Relaxed structures from a DFT study of the etch step (*O)SiF(CH3)2 + HF(g) → *OH + SiF2(CH3)2(g) (HF breaking the last Si-O back bond) on α-cristobalite SiO2(101) with 4.9 single silanols per nm²

They can include metastable forms, forms that only their symmetry keeps from distorting, and reference structures, such as a clean host or a free molecule. Many lattices were held, and may come from another functional. Learned potentials proposed many of the starting structures, and made any amorphous part.

A slab (2 C, 2 F, 22 H, 64 O and 33 Si atoms), relaxed in r2SCAN+rVV10 with the first 40 atoms held:
123
Lattice="12.8567 0 0 -2.0524 12.6918 0 0 0 25" pbc="T T F"
H 7.08 2.814 6
H 3.353 5.987 6
H -0.375 9.16 6
H 8.755 12.333 6
H 1.73 0.184 6.474
H 10.859 3.357 6.474
H 7.132 6.53 6.474
H 3.405 9.703 6.474
O 5.86 1.102 7.332
O 2.133 4.275 7.332
O 11.262 7.448 7.332
O 7.535 10.621 7.332
Si 6.589 2.542 7.355
Si 2.862 5.715 7.355
Si -0.866 8.888 7.355
Si 8.264 12.061 7.355
Si 2.254 0.295 7.843
O 9.267 0.518 7.774
Si 11.383 3.467 7.843
O 5.539 3.691 7.774
Si 7.656 6.64 7.843
O 1.812 6.864 7.774
Si 3.929 9.813 7.843
O 10.941 10.037 7.774
O 0 2.816 7.898
O 9.129 5.989 7.898
O 5.402 9.162 7.898
O 1.675 12.335 7.898
Si 5.232 0.017 8.345
O 2.383 1.84 8.29
Si 1.505 3.19 8.345
O 11.512 5.013 8.29
Si 10.634 6.363 8.345
O 7.785 8.186 8.29
Si 6.907 9.536 8.345
O 4.058 11.358 8.29
O 7.806 2.577 8.414
O 4.078 5.75 8.414
O 0.351 8.923 8.414
O 9.481 12.096 8.414
Si 9.109 1.722 8.849
Si 10.777 11.239 8.847
O 10.411 2.676 8.866
Si 5.379 4.893 8.855
O 6.681 5.848 8.865
Si 1.646 8.064 8.855
O 2.953 9.017 8.867
O -0.771 12.188 8.868
O 5.262 0.64 9.834
O 1.549 3.827 9.825
O 10.69 7.013 9.814
O 6.899 10.139 9.851
O 1.413 7.494 10.347
O 10.523 10.682 10.339
O 8.943 1.149 10.352
O 5.201 4.309 10.352
O 0.159 2.091 11.214
O 9.227 5.328 11.186
Si 10.018 6.742 11.247
Si 4.63 0.37 11.29
Si 0.898 3.534 11.265
Si 6.321 9.892 11.341
O 1.83 11.627 11.286
O 5.508 8.498 11.376
O 3.59 1.553 11.649
O -0.153 4.704 11.619
O 9.002 7.945 11.581
O 5.332 11.114 11.746
Si 11.09 10.822 11.845
Si 9.468 1.378 11.867
Si 5.702 4.505 11.882
Si 1.936 7.633 11.874
O -0.295 10.17 11.913
O 3.405 6.986 11.991
O 10.927 0.732 12.104
O 7.182 3.893 12.099
O 9.594 2.942 12.243
Si 8.722 4.301 12.338
O 5.797 6.059 12.293
O 2.058 9.184 12.323
Si 1.213 10.555 12.343
O -1.603 12.376 12.291
O 5.813 0.423 12.396
Si 12.48 1.073 12.362
O 2.056 3.548 12.396
O 11.177 6.728 12.373
Si 4.906 7.408 12.424
O 7.513 9.902 12.432
Si -0.378 5.848 12.749
O 8.416 0.634 12.843
Si 3.388 2.713 12.767
O 4.676 3.683 12.831
O 0.91 6.822 12.831
Si 8.832 9.025 12.783
O 10.091 10.045 12.841
Si 5.106 12.319 12.789
O -0.171 1.778 13.821
O 8.923 5.01 13.795
O 1.311 11.161 13.849
O 4.856 7.961 13.932
H 0.897 12.015 14.013
H 9.832 5.013 14.133
H 0.725 1.749 14.184
O 3.05 2.037 14.21
O -0.754 5.137 14.166
H 8.645 7.298 14.183
O 8.677 8.262 14.196
H -0.409 4.248 14.314
O 4.909 11.715 14.296
H 5.588 8.428 14.365
H 3.783 1.655 14.713
H 5.926 10.51 14.777
F 6.379 9.811 15.237
F 5.077 0.506 15.353
H 2.768 10.119 15.668
Si 4.166 12.114 15.727
H 7.81 1.193 16.311
C 3.377 10.616 16.426
C 7.439 0.285 16.798
H 4.139 9.914 16.774
H 6.243 12.327 16.999
H 2.734 10.872 17.273
H 6.997 0.569 17.757

A slab (2 C, 2 F, 22 H, 64 O and 33 Si atoms), relaxed in r2SCAN+rVV10 with the first 40 atoms held:
123
Lattice="12.8567 0 0 -2.0524 12.6918 0 0 0 25" pbc="T T F"
H 7.08 2.814 6
H 3.353 5.987 6
H -0.375 9.16 6
H 8.755 12.333 6
H 1.73 0.184 6.474
H 10.859 3.357 6.474
H 7.132 6.53 6.474
H 3.405 9.703 6.474
O 5.86 1.102 7.332
O 2.133 4.275 7.332
O 11.262 7.448 7.332
O 7.535 10.621 7.332
Si 6.589 2.542 7.355
Si 2.862 5.715 7.355
Si -0.866 8.888 7.355
Si 8.264 12.061 7.355
Si 2.254 0.295 7.843
O 9.267 0.518 7.774
Si 11.383 3.467 7.843
O 5.539 3.691 7.774
Si 7.656 6.64 7.843
O 1.812 6.864 7.774
Si 3.929 9.813 7.843
O 10.941 10.037 7.774
O 0 2.816 7.898
O 9.129 5.989 7.898
O 5.402 9.162 7.898
O 1.675 12.335 7.898
Si 5.232 0.017 8.345
O 2.383 1.84 8.29
Si 1.505 3.19 8.345
O 11.512 5.013 8.29
Si 10.634 6.363 8.345
O 7.785 8.186 8.29
Si 6.907 9.536 8.345
O 4.058 11.358 8.29
O 7.806 2.577 8.414
O 4.078 5.75 8.414
O 0.351 8.923 8.414
O 9.481 12.096 8.414
Si 9.109 1.722 8.848
Si 10.776 11.236 8.85
O 10.409 2.678 8.867
Si 5.38 4.893 8.852
O 6.68 5.851 8.865
Si 1.65 8.065 8.857
O 2.953 9.022 8.865
O -0.773 12.187 8.869
O 5.227 0.637 9.835
O 1.541 3.826 9.828
O 10.667 7.017 9.817
O 6.919 10.179 9.829
O 5.209 4.306 10.348
O 10.521 10.654 10.332
O 8.938 1.149 10.353
O 1.464 7.49 10.355
O 0.132 2.137 11.247
O 9.208 5.346 11.211
Si 4.581 0.423 11.295
Si 0.886 3.571 11.277
Si 9.995 6.762 11.254
O 5.462 8.533 11.257
Si 6.273 9.928 11.281
O 1.772 11.693 11.363
O 3.591 1.643 11.644
O -0.154 4.763 11.608
O 8.969 7.961 11.593
O 5.276 11.152 11.654
Si 11.063 10.823 11.848
Si 9.461 1.383 11.869
Si 5.697 4.537 11.877
Si 1.94 7.692 11.894
O -0.334 10.156 11.961
O 10.916 0.747 12.123
O 7.167 3.918 12.134
O 3.415 7.077 12.124
O 9.567 2.946 12.243
O 5.817 6.107 12.227
O -1.633 12.383 12.237
O 2.048 9.251 12.292
O 5.797 0.477 12.374
Si 12.475 1.083 12.375
O 2.037 3.608 12.415
Si 8.712 4.312 12.362
O 11.154 6.768 12.382
Si 4.956 7.466 12.382
O 7.434 9.947 12.408
Si 1.157 10.599 12.405
Si -0.384 5.9 12.742
Si 5.07 12.347 12.708
O 8.403 0.615 12.835
Si 3.375 2.778 12.791
O 4.649 3.772 12.839
O 0.894 6.884 12.832
Si 8.754 9.07 12.756
O 10.028 10.061 12.835
O -0.152 1.739 13.847
O 8.948 4.998 13.822
O 5.165 8.116 13.855
O 1.095 11.177 13.903
H 9.861 4.966 14.149
H 0.739 1.653 14.215
O 3.069 2.109 14.234
O -0.762 5.195 14.163
H 6.055 8.07 14.229
O 8.409 8.342 14.168
O 4.833 11.638 14.215
H 8.779 7.465 14.321
H 1.785 11.75 14.276
H -0.314 4.372 14.387
H 5.504 10.978 14.467
H 3.746 1.532 14.623
F 4.986 0.178 14.982
H 7.494 1.513 15.813
Si 4.139 12.139 16
H 2.612 10.242 16.256
F 5.443 11.16 16.381
C 6.876 1.059 16.596
H 6.084 1.772 16.832
C 2.881 11.101 16.883
H 1.959 11.65 17.085
H 7.512 0.919 17.472
H 3.29 10.705 17.814

A slab (2 C, 2 F, 22 H, 64 O and 33 Si atoms), relaxed in r2SCAN+rVV10 with the first 40 atoms held:
123
Lattice="12.8567 0 0 -2.0524 12.6918 0 0 0 25" pbc="T T F"
H 7.08 2.814 6
H 3.353 5.987 6
H -0.375 9.16 6
H 8.755 12.333 6
H 1.73 0.184 6.474
H 10.859 3.357 6.474
H 7.132 6.53 6.474
H 3.405 9.703 6.474
O 5.86 1.102 7.332
O 2.133 4.275 7.332
O 11.262 7.448 7.332
O 7.535 10.621 7.332
Si 6.589 2.542 7.355
Si 2.862 5.715 7.355
Si -0.866 8.888 7.355
Si 8.264 12.061 7.355
Si 2.254 0.295 7.843
O 9.267 0.518 7.774
Si 11.383 3.467 7.843
O 5.539 3.691 7.774
Si 7.656 6.64 7.843
O 1.812 6.864 7.774
Si 3.929 9.813 7.843
O 10.941 10.037 7.774
O 0 2.816 7.898
O 9.129 5.989 7.898
O 5.402 9.162 7.898
O 1.675 12.335 7.898
Si 5.232 0.017 8.345
O 2.383 1.84 8.29
Si 1.505 3.19 8.345
O 11.512 5.013 8.29
Si 10.634 6.363 8.345
O 7.785 8.186 8.29
Si 6.907 9.536 8.345
O 4.058 11.358 8.29
O 7.806 2.577 8.414
O 4.078 5.75 8.414
O 0.351 8.923 8.414
O 9.481 12.096 8.414
Si 9.108 1.72 8.851
O 10.409 2.677 8.866
Si 5.379 4.893 8.853
O 6.682 5.848 8.866
Si 1.651 8.065 8.855
O 2.954 9.021 8.865
Si 10.778 11.238 8.853
O -0.773 12.192 8.867
O 5.233 0.644 9.835
O 1.526 3.844 9.816
O 10.657 7.006 9.823
O 6.93 10.177 9.823
O 10.56 10.664 10.346
O 8.925 1.149 10.352
O 5.193 4.321 10.356
O 1.462 7.489 10.354
O 0.091 2.159 11.227
O 9.186 5.343 11.225
O 5.445 8.524 11.224
Si 4.582 0.417 11.295
Si 0.85 3.591 11.252
Si 9.973 6.761 11.257
Si 6.243 9.935 11.256
O 1.74 11.695 11.302
O 3.58 1.639 11.639
O -0.188 4.785 11.581
O 8.953 7.967 11.585
O 5.232 11.15 11.583
Si 9.4 1.363 11.886
Si 5.661 4.549 11.89
Si 1.92 7.699 11.896
Si 11.046 10.86 11.88
O 10.875 0.767 12.144
O -0.346 10.226 12.088
O 7.129 3.936 12.162
O 3.394 7.094 12.155
O 9.503 2.93 12.269
O 5.779 6.115 12.259
O 2.032 9.262 12.28
O -1.676 12.424 12.262
O 5.758 0.44 12.41
Si 12.428 1.125 12.374
O 2.014 3.641 12.373
Si 8.68 4.312 12.378
O 11.126 6.774 12.394
Si 4.939 7.49 12.375
O 7.396 9.945 12.392
Si 1.183 10.633 12.405
Si -0.409 5.904 12.735
Si 8.721 9.084 12.739
Si 5.028 12.26 12.748
O 8.35 0.57 12.825
Si 3.329 2.784 12.762
O 4.612 3.77 12.849
O 0.864 6.895 12.828
O 9.989 10.082 12.831
O -0.182 1.823 13.828
O 8.926 5.009 13.834
O 5.181 8.185 13.831
O 1.276 11.272 13.888
H 9.844 4.984 14.146
O -0.767 5.166 14.145
H 0.73 1.776 14.156
O 2.937 2.139 14.199
H 6.095 8.158 14.152
O 8.37 8.347 14.15
O 4.753 11.545 14.179
H -0.395 4.287 14.29
H 8.736 7.465 14.292
H 5.029 10.628 14.291
H 2.139 11.444 14.284
H 3.492 1.442 14.579
H 6.517 2.782 14.661
H 7.72 1.55 15.072
F 4.754 0.548 15.531
C 6.993 2.249 15.49
H 7.538 2.987 16.086
Si 5.745 1.377 16.512
H 4.123 3.157 16.961
F 6.439 0.263 17.409
C 4.674 2.433 17.568
H 3.948 1.827 18.116
H 5.27 2.988 18.297

A slab (2 C, 2 F, 22 H, 64 O and 33 Si atoms), relaxed in r2SCAN+rVV10 with the first 40 atoms held:
123
Lattice="12.8567 0 0 -2.0524 12.6918 0 0 0 25" pbc="T T F"
H 7.08 2.814 6
H 3.353 5.987 6
H -0.375 9.16 6
H 8.755 12.333 6
H 1.73 0.184 6.474
H 10.859 3.357 6.474
H 7.132 6.53 6.474
H 3.405 9.703 6.474
O 5.86 1.102 7.332
O 2.133 4.275 7.332
O 11.262 7.448 7.332
O 7.535 10.621 7.332
Si 6.589 2.542 7.355
Si 2.862 5.715 7.355
Si -0.866 8.888 7.355
Si 8.264 12.061 7.355
Si 2.254 0.295 7.843
O 9.267 0.518 7.774
Si 11.383 3.467 7.843
O 5.539 3.691 7.774
Si 7.656 6.64 7.843
O 1.812 6.864 7.774
Si 3.929 9.813 7.843
O 10.941 10.037 7.774
O 0 2.816 7.898
O 9.129 5.989 7.898
O 5.402 9.162 7.898
O 1.675 12.335 7.898
Si 5.232 0.017 8.345
O 2.383 1.84 8.29
Si 1.505 3.19 8.345
O 11.512 5.013 8.29
Si 10.634 6.363 8.345
O 7.785 8.186 8.29
Si 6.907 9.536 8.345
O 4.058 11.358 8.29
O 7.806 2.577 8.414
O 4.078 5.75 8.414
O 0.351 8.923 8.414
O 9.481 12.096 8.414
Si 9.11 1.723 8.846
Si 1.645 8.064 8.848
O 10.409 2.679 8.863
Si 5.379 4.893 8.857
O 6.68 5.85 8.864
O 2.955 9.013 8.87
Si 10.779 11.238 8.852
O -0.773 12.191 8.865
O 5.269 0.622 9.843
O 1.541 3.836 9.821
O 10.675 7.02 9.814
O 6.909 10.138 9.847
O 8.946 1.148 10.343
O 1.387 7.471 10.327
O 10.562 10.67 10.347
O 5.196 4.338 10.366
O 0.118 2.136 11.221
O 9.168 5.379 11.193
Si 9.986 6.776 11.244
Si 4.612 0.375 11.296
Si 0.879 3.566 11.262
Si 6.279 9.937 11.319
O 1.75 11.666 11.282
O 5.462 8.536 11.361
O 3.602 1.599 11.609
O -0.164 4.751 11.6
O 8.985 7.995 11.575
O 5.3 11.176 11.654
Si 9.436 1.412 11.862
Si 5.667 4.534 11.907
Si 1.892 7.648 11.85
Si 11.077 10.856 11.873
O 3.362 6.995 11.993
O -0.316 10.209 12.046
O 10.891 0.773 12.141
O 7.148 3.94 12.146
O 9.564 2.984 12.206
O 2.053 9.204 12.248
Si 8.696 4.338 12.348
O 5.757 6.098 12.321
O -1.643 12.418 12.269
O 5.759 0.389 12.44
Si 12.449 1.114 12.372
O 2.04 3.589 12.389
O 11.138 6.752 12.378
Si 4.858 7.436 12.384
O 7.449 9.939 12.437
Si 1.221 10.587 12.377
Si -0.408 5.877 12.741
O 8.358 0.69 12.816
Si 3.359 2.722 12.751
O 4.627 3.723 12.846
O 0.867 6.868 12.83
Si 8.781 9.073 12.771
O 10.031 10.098 12.844
Si 5.089 12.317 12.789
O -0.173 1.815 13.828
O 8.94 5.031 13.805
O 4.788 8.054 13.899
O 1.431 11.227 13.851
H 9.853 5.003 14.131
H 0.733 1.768 14.167
O 3 1.999 14.167
O -0.778 5.15 14.152
H 8.71 7.373 14.23
O 8.542 8.323 14.183
H 3.415 1.146 14.347
H -0.417 4.268 14.303
H 5.574 8.421 14.338
O 4.993 11.656 14.252
H 1.964 10.672 14.449
H 8.076 11.746 14.514
H 3.62 8.88 14.654
F 2.999 9.391 15.178
H 9.627 0.428 15.502
C 7.594 12.028 15.455
F 6.073 9.708 15.565
Si 5.898 11.316 15.573
H 8.217 11.661 16.277
H 6.809 0.141 17.126
H 3.983 11.239 17.08
C 4.946 11.757 17.083
H 5.485 11.473 17.99

A slab (2 C, 2 F, 22 H, 64 O and 33 Si atoms), relaxed in r2SCAN+rVV10 with the first 40 atoms held:
123
Lattice="12.8567 0 0 -2.0524 12.6918 0 0 0 25" pbc="T T F"
H 7.08 2.814 6
H 3.353 5.987 6
H -0.375 9.16 6
H 8.755 12.333 6
H 1.73 0.184 6.474
H 10.859 3.357 6.474
H 7.132 6.53 6.474
H 3.405 9.703 6.474
O 5.86 1.102 7.332
O 2.133 4.275 7.332
O 11.262 7.448 7.332
O 7.535 10.621 7.332
Si 6.589 2.542 7.355
Si 2.862 5.715 7.355
Si -0.866 8.888 7.355
Si 8.264 12.061 7.355
Si 2.254 0.295 7.843
O 9.267 0.518 7.774
Si 11.383 3.467 7.843
O 5.539 3.691 7.774
Si 7.656 6.64 7.843
O 1.812 6.864 7.774
Si 3.929 9.813 7.843
O 10.941 10.037 7.774
O 0 2.816 7.898
O 9.129 5.989 7.898
O 5.402 9.162 7.898
O 1.675 12.335 7.898
Si 5.232 0.017 8.345
O 2.383 1.84 8.29
Si 1.505 3.19 8.345
O 11.512 5.013 8.29
Si 10.634 6.363 8.345
O 7.785 8.186 8.29
Si 6.907 9.536 8.345
O 4.058 11.358 8.29
O 7.806 2.577 8.414
O 4.078 5.75 8.414
O 0.351 8.923 8.414
O 9.481 12.096 8.414
Si 9.11 1.722 8.846
Si 1.649 8.063 8.85
O 10.409 2.68 8.864
Si 5.379 4.893 8.854
O 6.679 5.851 8.865
O 2.954 9.017 8.869
Si 10.778 11.237 8.852
O -0.773 12.189 8.867
O 5.245 0.641 9.831
O 1.552 3.832 9.824
O 10.677 7.013 9.817
O 6.88 10.174 9.836
O 8.949 1.139 10.341
O 1.44 7.452 10.331
O 10.542 10.661 10.341
O 5.207 4.325 10.36
O 0.174 2.109 11.229
O 9.212 5.336 11.2
Si 4.617 0.402 11.297
Si 0.909 3.551 11.272
Si 10.007 6.746 11.254
O 5.501 8.51 11.315
Si 6.28 9.935 11.314
O 1.792 11.674 11.314
O 3.597 1.607 11.637
O -0.146 4.728 11.612
O 8.988 7.945 11.6
O 5.264 11.114 11.748
Si 9.474 1.371 11.855
Si 5.7 4.513 11.893
Si 1.933 7.644 11.86
Si 11.097 10.82 11.856
O -0.29 10.175 11.963
O 10.938 0.746 12.097
O 7.177 3.906 12.128
O 3.408 7.012 12.067
O 9.588 2.939 12.224
O 2.086 9.204 12.229
Si 8.725 4.297 12.35
O 5.809 6.079 12.294
O -1.615 12.375 12.271
O 5.818 0.474 12.378
Si 12.491 1.079 12.367
O 2.065 3.597 12.404
O 11.166 6.736 12.382
Si 4.929 7.426 12.371
O 7.484 9.953 12.39
Si 1.227 10.569 12.365
Si -0.377 5.864 12.744
O 8.426 0.614 12.814
Si 3.382 2.733 12.786
O 4.666 3.721 12.849
O 0.898 6.857 12.824
Si 8.784 9.065 12.755
O 10.076 10.033 12.839
Si 5.086 12.332 12.801
O -0.148 1.768 13.829
O 8.953 4.985 13.812
O 5.009 8.075 13.884
O 1.339 11.159 13.861
H 9.863 4.951 14.145
H 0.748 1.698 14.192
O 3.036 2.063 14.221
O -0.741 5.154 14.165
H 5.896 8.252 14.229
O 8.421 8.344 14.169
H -0.356 4.286 14.335
H 8.749 7.446 14.305
O 4.874 11.801 14.312
H 1.919 10.667 14.463
H 3.618 1.385 14.596
H 3.823 8.926 14.648
H 7.003 2.202 14.851
F 3.135 9.369 15.141
F 4.939 0.221 15.594
H 8.419 1.52 15.657
C 7.329 1.597 15.704
Si 4.477 12.625 15.678
H 7.063 2.139 16.616
H 4.259 10.61 17.037
C 4.794 11.558 17.139
H 5.862 11.341 17.23
H 4.468 12.044 18.062

A slab (2 C, 2 F, 22 H, 64 O and 33 Si atoms), relaxed in r2SCAN+rVV10 with the first 40 atoms held:
123
Lattice="12.8567 0 0 -2.0524 12.6918 0 0 0 25" pbc="T T F"
H 7.08 2.814 6
H 3.353 5.987 6
H -0.375 9.16 6
H 8.755 12.333 6
H 1.73 0.184 6.474
H 10.859 3.357 6.474
H 7.132 6.53 6.474
H 3.405 9.703 6.474
O 5.86 1.102 7.332
O 2.133 4.275 7.332
O 11.262 7.448 7.332
O 7.535 10.621 7.332
Si 6.589 2.542 7.355
Si 2.862 5.715 7.355
Si -0.866 8.888 7.355
Si 8.264 12.061 7.355
Si 2.254 0.295 7.843
O 9.267 0.518 7.774
Si 11.383 3.467 7.843
O 5.539 3.691 7.774
Si 7.656 6.64 7.843
O 1.812 6.864 7.774
Si 3.929 9.813 7.843
O 10.941 10.037 7.774
O 0 2.816 7.898
O 9.129 5.989 7.898
O 5.402 9.162 7.898
O 1.675 12.335 7.898
Si 5.232 0.017 8.345
O 2.383 1.84 8.29
Si 1.505 3.19 8.345
O 11.512 5.013 8.29
Si 10.634 6.363 8.345
O 7.785 8.186 8.29
Si 6.907 9.536 8.345
O 4.058 11.358 8.29
O 7.806 2.577 8.414
O 4.078 5.75 8.414
O 0.351 8.923 8.414
O 9.481 12.096 8.414
Si 9.11 1.722 8.847
Si 1.649 8.063 8.849
O 10.409 2.68 8.863
Si 5.379 4.893 8.853
O 6.679 5.851 8.865
O 2.954 9.017 8.868
Si 10.779 11.237 8.854
O -0.774 12.191 8.865
O 5.253 0.623 9.843
O 1.531 3.836 9.822
O 10.667 7.023 9.814
O 6.899 10.173 9.831
O 8.946 1.149 10.345
O 1.438 7.451 10.329
O 10.562 10.665 10.35
O 5.195 4.324 10.355
O 0.103 2.154 11.239
O 9.166 5.382 11.198
Si 9.977 6.783 11.246
Si 4.588 0.411 11.299
Si 0.865 3.584 11.265
O 5.44 8.558 11.298
Si 6.245 9.969 11.289
O 1.693 11.722 11.308
O 3.606 1.659 11.6
O -0.17 4.78 11.595
O 8.968 7.997 11.575
O 5.252 11.19 11.642
Si 9.426 1.412 11.869
Si 5.674 4.543 11.888
Si 1.906 7.675 11.861
Si 11.061 10.856 11.881
O 7.146 3.937 12.139
O 3.378 7.048 12.101
O -0.334 10.214 12.08
O 10.881 0.777 12.156
O 9.558 2.984 12.209
O 2.051 9.244 12.191
O 5.789 6.118 12.25
O -1.663 12.42 12.264
O 5.739 0.417 12.438
Si 12.44 1.121 12.384
O 2.025 3.622 12.392
Si 8.692 4.339 12.352
O 11.128 6.773 12.381
Si 4.908 7.46 12.36
O 7.419 9.971 12.4
Si 1.205 10.608 12.386
Si -0.41 5.906 12.738
Si 8.735 9.096 12.744
O 8.344 0.682 12.811
Si 3.355 2.772 12.75
O 4.619 3.779 12.845
O 0.86 6.904 12.824
O 10.007 10.089 12.846
Si 5.059 12.326 12.788
O -0.173 1.805 13.843
O 8.931 5.037 13.806
O 5.028 8.092 13.877
O 1.447 11.193 13.876
O 8.375 8.348 14.147
H 0.735 1.754 14.18
O 2.996 2.059 14.17
H 9.833 4.978 14.153
O -0.772 5.187 14.154
H 5.925 8.263 14.201
O 4.968 11.644 14.244
H -0.377 4.326 14.335
H 8.706 7.449 14.271
H 3.516 1.293 14.438
H 1.994 10.619 14.438
H 3.785 8.847 14.631
H 7.954 12.188 14.689
F 3.02 9.21 15.074
H 7.77 10.585 15.419
C 7.536 11.647 15.543
Si 5.716 11.915 15.687
F 7.51 0.769 16.026
H 8.048 11.995 16.445
H 5.052 9.831 16.822
C 4.904 10.901 16.992
H 3.826 11.078 17.023
H 5.322 11.145 17.972

A slab (2 C, 2 F, 22 H, 64 O and 33 Si atoms), relaxed in r2SCAN+rVV10 with the first 40 atoms held:
123
Lattice="12.8567 0 0 -2.0524 12.6918 0 0 0 25" pbc="T T F"
H 7.08 2.814 6
H 3.353 5.987 6
H -0.375 9.16 6
H 8.755 12.333 6
H 1.73 0.184 6.474
H 10.859 3.357 6.474
H 7.132 6.53 6.474
H 3.405 9.703 6.474
O 5.86 1.102 7.332
O 2.133 4.275 7.332
O 11.262 7.448 7.332
O 7.535 10.621 7.332
Si 6.589 2.542 7.355
Si 2.862 5.715 7.355
Si -0.866 8.888 7.355
Si 8.264 12.061 7.355
Si 2.254 0.295 7.843
O 9.267 0.518 7.774
Si 11.383 3.467 7.843
O 5.539 3.691 7.774
Si 7.656 6.64 7.843
O 1.812 6.864 7.774
Si 3.929 9.813 7.843
O 10.941 10.037 7.774
O 0 2.816 7.898
O 9.129 5.989 7.898
O 5.402 9.162 7.898
O 1.675 12.335 7.898
Si 5.232 0.017 8.345
O 2.383 1.84 8.29
Si 1.505 3.19 8.345
O 11.512 5.013 8.29
Si 10.634 6.363 8.345
O 7.785 8.186 8.29
Si 6.907 9.536 8.345
O 4.058 11.358 8.29
O 7.806 2.577 8.414
O 4.078 5.75 8.414
O 0.351 8.923 8.414
O 9.481 12.096 8.414
Si 9.108 1.721 8.848
Si 10.775 11.238 8.849
O 10.409 2.677 8.865
Si 5.38 4.892 8.851
O 6.68 5.849 8.865
Si 1.651 8.065 8.858
O 2.954 9.022 8.866
O -0.772 12.186 8.869
O 5.261 0.641 9.83
O 1.546 3.813 9.835
O 10.674 7.017 9.816
O 6.897 10.171 9.831
O 8.932 1.145 10.346
O 5.202 4.295 10.342
O 10.51 10.678 10.339
O 1.464 7.502 10.363
O 0.129 2.108 11.237
O 9.211 5.341 11.199
Si 4.612 0.406 11.282
Si 0.89 3.538 11.279
Si 10.001 6.754 11.252
O 5.473 8.542 11.319
Si 6.27 9.951 11.302
O 1.773 11.682 11.297
O 3.588 1.615 11.6
O -0.143 4.732 11.621
O 8.98 7.953 11.597
O 5.279 11.172 11.673
Si 9.439 1.375 11.866
Si 5.699 4.522 11.868
Si 1.938 7.683 11.905
O -0.326 10.177 11.93
Si 11.06 10.825 11.852
O 10.898 0.727 12.106
O 7.171 3.908 12.117
O 3.412 7.072 12.134
O 9.582 2.944 12.225
O 5.805 6.09 12.218
Si 8.717 4.302 12.347
O 2.031 9.24 12.332
O -1.637 12.379 12.291
O 5.778 0.461 12.399
Si 12.446 1.076 12.372
O 2.034 3.543 12.429
O 11.162 6.746 12.377
Si 4.955 7.453 12.41
O 7.469 9.967 12.388
Si 1.174 10.604 12.356
Si -0.382 5.876 12.746
O 8.378 0.646 12.837
Si 3.394 2.732 12.761
O 4.656 3.738 12.83
O 0.893 6.865 12.836
Si 8.759 9.069 12.752
O 10.054 10.039 12.844
Si 5.066 12.328 12.785
O -0.213 1.768 13.837
O 8.941 4.992 13.808
O 5.137 8.028 13.916
O 1.255 11.201 13.863
H 1.012 12.121 14.015
H 9.85 4.962 14.142
H 0.669 1.7 14.224
O 3.125 1.996 14.19
O -0.755 5.168 14.167
H 6.046 8.179 14.21
O 8.402 8.342 14.163
O 4.859 11.683 14.241
H -0.38 4.295 14.335
H 8.723 7.442 14.295
H 3.881 1.66 14.693
F 5.061 0.329 15.508
H 2.539 10.133 15.626
Si 4.191 11.922 15.705
H 4.094 9.502 16.114
C 3.406 10.345 16.257
H 7.859 0.909 16.449
C 5.413 12.666 16.859
H 6.253 11.986 17.025
H 3.052 10.389 17.293
H 7.018 0.188 17.833
H 4.808 9.663 17.899
F 5.501 9.721 18.511

A slab (16 H, 64 O and 32 Si atoms), relaxed in r2SCAN+rVV10 with the first 40 atoms held:
112
Lattice="12.8567 0 0 -2.0524 12.6918 0 0 0 25" pbc="T T F"
H 7.08 2.814 6
H 3.353 5.987 6
H -0.375 9.16 6
H 8.755 12.333 6
H 1.73 0.184 6.474
H 10.859 3.357 6.474
H 7.132 6.53 6.474
H 3.405 9.703 6.474
O 5.86 1.102 7.332
O 2.133 4.275 7.332
O 11.262 7.448 7.332
O 7.535 10.621 7.332
Si 6.589 2.542 7.355
Si 2.862 5.715 7.355
Si -0.866 8.888 7.355
Si 8.264 12.061 7.355
Si 2.254 0.295 7.843
O 9.267 0.518 7.774
Si 11.383 3.467 7.843
O 5.539 3.691 7.774
Si 7.656 6.64 7.843
O 1.812 6.864 7.774
Si 3.929 9.813 7.843
O 10.941 10.037 7.774
O 0 2.816 7.898
O 9.129 5.989 7.898
O 5.402 9.162 7.898
O 1.675 12.335 7.898
Si 5.232 0.017 8.345
O 2.383 1.84 8.29
Si 1.505 3.19 8.345
O 11.512 5.013 8.29
Si 10.634 6.363 8.345
O 7.785 8.186 8.29
Si 6.907 9.536 8.345
O 4.058 11.358 8.29
O 7.806 2.577 8.414
O 4.078 5.75 8.414
O 0.351 8.923 8.414
O 9.481 12.096 8.414
Si 9.105 1.719 8.855
O 10.408 2.675 8.865
Si 5.379 4.893 8.853
O 6.681 5.849 8.866
Si 1.651 8.065 8.853
O 2.954 9.021 8.866
Si 10.781 11.238 8.854
O -0.774 12.194 8.866
O 5.243 0.655 9.827
O 1.522 3.833 9.823
O 10.654 7.007 9.822
O 6.928 10.179 9.823
O 1.456 7.484 10.348
O 8.911 1.15 10.356
O 5.186 4.325 10.354
O 10.588 10.665 10.353
O 0.048 2.177 11.235
O 9.179 5.35 11.231
O 5.437 8.532 11.226
Si 4.561 0.426 11.268
Si 0.834 3.595 11.258
Si 9.966 6.768 11.257
Si 6.236 9.942 11.256
O 1.708 11.708 11.251
O 3.558 1.649 11.595
O -0.183 4.808 11.579
O 8.948 7.979 11.579
O 5.226 11.16 11.575
Si 9.369 1.367 11.896
Si 5.646 4.549 11.892
Si 1.914 7.707 11.887
Si 11.042 10.88 11.895
O 10.841 0.763 12.157
O 7.115 3.942 12.159
O 3.386 7.103 12.152
O 2.03 9.276 12.245
O -0.345 10.273 12.162
O 9.484 2.934 12.272
O 5.765 6.118 12.262
O -1.7 12.447 12.266
O 5.719 0.44 12.4
Si 12.39 1.141 12.382
O 1.989 3.623 12.392
Si 8.665 4.319 12.381
O 11.121 6.79 12.391
Si 4.931 7.495 12.375
O 7.388 9.955 12.393
Si 1.204 10.656 12.386
Si 3.317 2.769 12.744
Si -0.414 5.922 12.736
Si 8.713 9.091 12.738
Si 4.993 12.266 12.739
O 8.31 0.579 12.834
O 4.584 3.771 12.834
O 0.856 6.921 12.829
O 9.979 10.094 12.831
O -0.225 1.836 13.837
O 8.908 5.021 13.834
O 5.168 8.196 13.83
O 1.449 11.318 13.854
O -0.767 5.188 14.147
O 8.364 8.353 14.148
O 4.652 11.52 14.147
H 0.683 1.786 14.173
O 2.957 2.059 14.164
H 9.817 4.976 14.166
H 6.075 8.148 14.167
H 2.36 11.28 14.179
H -0.391 4.313 14.303
H 8.726 7.469 14.29
H 5.006 10.631 14.276
H 3.416 1.245 14.397
